{"compound": "diamond-cubic Ge", "space_group": "Fd-3m", "system": "Hg on Ge's site, at the measured lattice, charge -1, spin 1/2, about Cs symmetry, nucleus: Hg with 4 Ge at 2.50 to 2.59 Å, part of the defect, 2.59 Å from the atom with the most spin", "method": "HSE06", "remark": "probably depends on the cell's size; sensitive to the k-mesh; the isotropic part lacks core polarization", "smallest principal ¹⁹⁹Hg hyperfine interaction constant by absolute value [MHz]": -96.4, "¹⁹⁹Hg hyperfine tensor eigenvalue of intermediate absolute value [MHz]": -450, "Hg-199 hyperfine principal value with the largest modulus [MHz]": -462}